formula & space group & case & theory & remark & result \\
\hline
zinc blende AlN with P on 4.17% of the anion sites & - & variable-cell relaxation to zero stress, Al48P2N46 supercell & GGA-PBEsol & not checked against measurements & energy relative to the wurtzite phase 50.3 meV per formula unit \\
amorphous GaZnO_x (Ga/Zn = 2/1) & - & H atom (of a hydroxyl; nearest O at 0.987 and 1.74 Å; its O has Ga at 1.84 Å (which has 4 O), Zn at 1.89 Å (4 O)) at interstitial H (charge +1; as a hydroxyl; nearest metals Zn at 2.4 Å, Ga at 2.5 Å, Ga at 2.8 Å, Ga at 2.8 Å and Ga at 2.9 Å) & LAK on r2SCAN geometries & such values missed their lab check, which had only other elements; a learned potential made the glass; includes a lasting rearrangement of the glass & NQCC C_Q for ²H 0.222 MHz; electric field gradient asymmetry parameter 0.11 \\
the gas-phase ligand exchange ReF6 + AlI3 → ReF5I + AlFI2 & - & - & transition-state theory with Eckart tunneling on PW6B95-D3(BJ)//ωB97X-D3(BJ) & not checked against measurements; overstated, as the saddle lies below the reactants; strong spin-orbit coupling is left out & log₁₀[k_∞(100 °C)/(cm³ molec⁻¹ s⁻¹)] -15.5; log₁₀[k_∞(200 °C)/(cm³ molec⁻¹ s⁻¹)] -15.5; log₁₀[k_∞(300 °C)/(cm³ molec⁻¹ s⁻¹)] -15.5; log₁₀[k_∞(400 °C)/(cm³ molec⁻¹ s⁻¹)] -15.4 \\
the aqueous cleavage of the Si-N bond of Si(NH2)2(OH)-NHSiH3 (a cluster model of silicon nitride) by water & - & 2 further explicit waters, in pure water, associative path & r2SCAN-D4/SMD//B3LYP-D4 & this method missed its lab check; the change with temperature is unreliable; ωB97M-V's Si-N barriers are far below those from measured etch rates & log10 of the per-bond transition state theory rate in s⁻¹ at 80 °C in pure H2O 4.8; log10 of the per-bond transition state theory rate in s⁻¹ at 160 °C in pure H2O 4.6 \\
reaction Co(Me-amd)2* → Co(Me-amd)* + Me-amd* on Si-terminated CoSi2(111) precovered with 8.1 H per nm² & - & 1.49 nm² cell, Me-amd: N,N'-dimethylacetamidinate & harmonic transition-state theory on r2SCAN+rVV10//rev-vdW-DF2 & the same calculation in rev-vdW-DF2 missed its lab check on clean surfaces' barriers; it may split as it lands; the layer has a lower arrangement that the search missed; the saddle has no imaginary mode on a rigid slab; may be too fast, as any rise to the separated fragments isn't counted; may be bound too weakly, as this method favours another spin & 200 °C forward rate constant, log10(k/s⁻¹) 7.2; 300 °C forward rate constant, log10(k/s⁻¹) 8.0; 400 °C forward rate constant, log10(k/s⁻¹) 8.6 \\
clean amorphous Al2O3 & - & surface Al atom (bonded to 3 O, and to O of the adsorbate; 0.1 Å below the adsorbate-free surface's top heavy atom) beside reacted acetic acid (split into C2H3O2 (on Al) and H (on O)), surface concentration Γ = 0.90 nm⁻² & r2SCAN ΔSCF on r2SCAN+rVV10 geometries & one small patch, and a learned potential made the glass; its calibration, in a metal, may not carry over; other products may be lower & Al 2p3/2 binding energy (referenced to the vacuum level of the adsorbate-free surface, calibrated to one measured line) 79.82 eV \\
gaseous In(CH2Ph)Cl2 & - & name: (benzyl)dichloroindium & binary-encounter-Bethe (BEB) theory on G0W0 levels//ωB97X-D3(BJ) & not checked against measurements & electron energy E_max at peak ionization cross section 72 eV \\
bixbyite Y2O3 & - & Ge–O defect pair (Ge_Y–O_i), most stable configuration of each charge state & HSE06 & not checked against measurements & (+2/+1) charge transition level above the VBM 0.67 eV; dε(+2/+1)/dP, referenced to the VBM -16 meV/GPa; shift per unit pressure of the (+2/+1) trap depth measured from the conduction band edge, E_C − E_T 45 meV/GPa \\
cubic Cu & Fm-3m & Br atom adsorption on the (111) surface, unreconstructed stepped (332) surface, 11.7 Å wide terraces, close-packed B steps with triangular microfacets, one Br at the terrace center every 7.6 Å parallel to the step, each bound to 2 terrace Cu & GGA-PBEsol & not checked against measurements & E − E(most stable terrace site) 0.09 eV \\
pre-reactive complex for gas-phase ligand exchange between MoH2Cl2 and SiH4 to form MoH3Cl and SiH3Cl & - & triplet spin state & r2SCAN-D4//ωB97X-D3(BJ) & not checked against measurements & 298 K enthalpy referenced to the isolated reactants -32.8 kJ mol⁻¹ \\
amorphous InGaO_x (In/Ga = 1/5) & - & Ga atom (with a share of the trapped electrons; neighbours O at 1.95, 1.97 and 2.00 Å; H at 1.77 Å; nearest metal Ga at 2.52 Å; 1.34 Å from the defect) at an O vacancy holding one H (charge -1; as H on metal; the missing O was bonded to 1 In and 2 Ga; nearest metals Ga at 1.3 Å, Ga at 2.0 Å, In at 2.2 Å, Ga at 3.5 Å and Ga at 3.6 Å) & LAK on r2SCAN geometries & such values missed their lab check; a learned potential made the glass; metals trap two of the electrons, and in HSE06 such forms are almost never as stable as charge +1 & nuclear quadrupole coupling constant C_Q of ⁷¹Ga 18.6 MHz; electric field gradient asymmetry parameter 0.81 \\
monoclinic As2Se3 & P21/c & interstitial Cr & r2SCAN+rVV10 with HSE06 band edges & a lower state may be missing; such peaks were too low in GaN & emission maximum assuming radiative hole capture by a center of charge +1 0.95 eV \\
rock-salt Zn0.67Mg0.33O doped with 4.17 at.% Be (cation basis) & - & fully relaxed, single Zn30Mg16Be2O48 SQS & r2SCAN+rVV10 & - & crystal volume per cation-sublattice site 18.92 Å³ \\
Σ11 (332)[1-10] symmetric tilt grain boundary in bcc Mo & - & 38-site bicrystal supercell, smallest width 4.5 Å, 13 Å between boundaries, stretched along the boundary normal at 0 K with lateral dimensions fixed, 450 eV energy cutoff & GGA-PBEsol & not checked against measurements; usually a few % past an instability & ideal strength in tension, taken as the highest normal stress 29.7 GPa \\
bare AlN(10-10) & - & C atom (in C9H24HfN3; bonded to 3 H and N; C-N 1.45 Å; one of 2 alike) of reacted Hf(NEtMe)4 (split into C9H24HfN3 (on Al and N) and C3H8N (on Al)), coverage 0.59 per nm² & r2SCAN ΔSCF on r2SCAN+rVV10 geometries & not checked against measurements; other products may be lower & core-level C 1s binding-energy shift relative to C bonded to 3 H and N in gaseous Hf(NEtMe)4, a mean over 4 such atoms 0.16 eV; C 1s ΔE_i, initial-state part, relative to C bonded to 3 H and N in gaseous Hf(NEtMe)4, averaged over 4 such atoms 1.03 eV; ΔE_FS(C 1s) vs. ⟨C(3 H, N)⟩ over 4 atoms in Hf(NEtMe)4(g) -0.87 eV \\
amorphous In-Ga-Zn oxide (In:Ga:Zn = 2:1:1) & - & O atom (bonded to 4 In; 3.83 Å from the defect) at interstitial H (charge -1; as a hydroxyl; nearest metals Zn at 2.6 Å, Ga at 2.7 Å, In at 2.7 Å, In at 2.7 Å and Zn at 3.1 Å) & HSE06 on r2SCAN geometries & such values missed their lab check; a learned potential made the glass; it may ionize in a larger cell; metals trap two of the electrons, and in HSE06 such forms are almost never as stable as charge +1 & ¹⁷O quadrupole coupling C_Q (eQV_zz/h) -2.36 MHz \\
hydroxylated monoclinic HfO2(-111), with 2.3 terminal OH, 2.3 bridging OH and 2.3 H2O per nm² & - & reaction O-H* + Zr(NMe2)4 → O-Zr(NMe2)3* + HNMe2 (first ligand exchange), 1.31 nm² cell & r2SCAN+rVV10 & this method missed its lab check on barriers; a barrierless path may exist; includes a rearrangement after desorption; other bonds change too & overall reaction barrier, maximum energy rise from any state to a subsequent state, including product desorption 0.01 eV \\
orthorhombic TiSi2 & Fddd & Co randomly substituted for Ti, 11.9 defects per 100 lattice sites, i.e. 36% of the Ti sublattice, static lattice, directionally averaged & r2SCAN + Kubo-Greenwood on PBEsol geometries & - & residual resistivity ρ_0 227 μΩ-cm; specific residual resistivity of the defects ρ_0/c 19 μΩ cm per % of sites \\
gaseous Mn(hmds)2(thf)2 & - & from the crystal with space group P21/c, 4 formula units per primitive cell & rev-vdW-DF2 & - & dipole moment 7.37 D; average length of the Mn–N bonds 1.995 angstrom; average length of the Mn–O bonds 2.272 angstrom \\
Si dangling-bond defect of the Si_2O≡Si type near the interface of HfO2 on Si(001) & - & 0.4 Å into the Si from interface 1, the upper (001) face of Si against HfO2, total charge 0, reaction: Si• + HCl → Si-Cl + H & LC-ωPBE & one path at one site in one model; an end point may not be fully relaxed; not checked against measurements & reaction energy from isolated reactants to isolated products 0.56 eV \\
4H-SiC & P63mc & N on C's site next to O on C's site, on the hexagonal site of C and the hexagonal site of C, net spin 0 μB at charge +3 and 1 μB at charge +2 & HSE06 & the pair isn't bound at some charges & (+3/+2) charge transition level above the VBM 1.66 eV; (+3/+2) charge transition level below the CBM 1.48 eV \\
HfAl2O5 in non-crystalline form & - & one Ne atom, at one cell's bottleneck, in a ring of 4 Al, 1 Hf and 5 O atoms, centred 1.87 Å from the nearest atom of the undisturbed glass, closest contact Ne to O 2.19 Å & PBE0-D3(BJ) on r2SCAN+rVV10 geometries & not checked against measurements; a learned potential made the glass; the top is approximate, as no saddle converged & bottleneck energy of the easiest permeation path through the glass, relative to the permeant in vacuum 1.97 eV; E_a for diffusion (highest transition state on the easiest route through the glass vs. the most stable site) 1.20 eV \\
the aqueous cleavage of the Si-O bond of Si(OH)3-OPO(OH)2 (a cluster model of phosphosilicate glass) by H2F3⁻ & - & 3 further explicit waters, etchant at 1 mol/L, associative path & PBE0-D3(BJ)/SMD//B3LYP-D4 & this method missed its lab check; the change with temperature is unreliable & log10(k_Eyring/s⁻¹) per bond at 80 °C with 1 mol/L etchant 6.2 \\
amorphous In-Ga-Zn-O (In:Ga:Zn = 2:3:1) & - & O atom (neighbours In at 2.17 Å (which has 5 O), In at 2.21 Å (6 O), In at 2.21 Å (5 O), In at 2.23 Å (6 O)), pristine structure from quench run 7, 1 eV line broadening, absolute energy scale set by the measured peak of ZnO & r2SCAN with a full core hole & not checked against measurements; a learned potential made the glass & O K-edge absorption intensity at the top of peak 1 of 3 (as a cross section) 1.25 Mb; absolute height of the 2nd of 3 peaks in the oxygen K-edge absorption spectrum 0.56 Mb; O K-edge NEXAFS cross section at the 3rd of 3 maxima 0.74 Mb \\
hexagonal Zr & P63/mmc & Au substitutional & r²SCAN & not checked against measurements & solution energy of Au relative to bulk Au -0.73 eV \\
α-quartz GeO2 & P3121 & F–Y defect pair (F_O–Y_Ge), charge -1, spin 1/2, about C1 symmetry, nucleus: Ge with 3 O at 1.77 to 1.79 Å, with the most spin & r2SCAN on HSE06 geometries & this charge is never the stable one & germanium-73 quadrupole coupling constant (QCC) 22.6 MHz; Voronoi spin population of the atom 0.453 electrons \\
a Si vacancy near the interface of SiO2 on Si0.5Ge0.5(001) strained to Si & - & 4.9 Å into the Si0.5Ge0.5 from interface 1, at a site bonded to 2 Ge + 2 Si, Fermi level at the VBM of Si0.5Ge0.5, against Si & HISS & one site in one model; a nearby site is lower; a lower state of another sort isn't counted; not checked against measurements & E^f (q = -1) 4.20 eV; E^f (q = -2) 5.01 eV \\
amorphous Ga-Zn oxide (Ga:Zn = 1:5) & - & O atom (bonded to 2 Ga and 2 Zn; to 2 Ga and 1 Zn without the defect; 3.94 Å from the defect) at an O vacancy with one H 2.8 Å away (charge -1; as H on metal; the missing O was bonded to 1 Ga and 2 Zn; the metals nearest to the vacant site are Zn at 1.5 Å, Ga at 1.6 Å, Zn at 1.9 Å, Zn at 3.2 Å and Zn at 3.5 Å) & r²SCAN & such values missed their lab check; a learned potential made the glass; metals trap two of the electrons, and in HSE06 such forms are almost never as stable as charge +1 & ¹⁷O quadrupole coupling C_Q (eQV_zz/h) 3.12 MHz; electric field gradient asymmetry parameter 0.54 \\
cubic Al & Fm-3m & Ta randomly substituted for Al, c = 5.8/100 per lattice site & r2SCAN on PBEsol geometries & - & electronic density of states at the Fermi energy, N(E_F) 0.38 states/(eV atom) \\
bare RuAl(110) surface & - & ordered monolayer of the carboxylic acid C7H6O2 (R-COOH → RCOO* + ½ H2, R = phenyl), molecular coverage 3.99 nm⁻², 2 per periodic cell & optB88-vdW on rev-vdW-DF2 geometries & this kind of calculation missed its lab check; r2SCAN+rVV10's magnetism here may be an artefact; such changes were mostly too negative; noisy by about 0.05 eV & work-function modification Δϕ due to the coating -1.50 eV \\
SiO2 with an underlying Si3N4 layer & - & Si atom (bonded to 3 O at 1.65 to 1.68 Å and 1 Si at 2.38 Å; 1.3 Å from the defect's centre; 1.5 Å into the amorphous SiO2 from the interface) at an O vacancy (charge -1; spin moment 1 μB; 0.4 Å into the amorphous SiO2 from the interface) in a stack & PBEsol ΔSCF on HSE06 geometries & atoms' shifts narrowly missed their lab check; one small model of the interface; the carrier is trapped on other atoms nearby; the frozen core made Si's shifts 12% too large in test molecules; includes this model's interface dipole & initial-state part of ΔE_B(Si 2p) w.r.t. the mean E_B of interior sites in amorphous Si3N4 with the defect absent 0.10 eV; Si 2p final-state shift, referenced to the mean peak position in the interior of the pristine amorphous Si3N4 0.22 eV \\
reaction Rh(acac)(cod)(g) + 21/2 O3(g) → Rh(s) + 11 CO2(g) + 2 CO(g) + 19/2 H2O(g) & - & acac: acetylacetonate, cod: 1,5-cyclooctadiene & rev-vdW-DF2 & this method missed its lab check, putting depositions too far uphill & reaction energy (electronic) -76.40 eV; ΔG_rxn (200 °C, each gas at 1 bar) -83.95 eV; ΔG_rxn (300 °C, each gas at 1 bar) -85.57 eV; ΔG_rxn (400 °C, each gas at 1 bar) -87.16 eV \\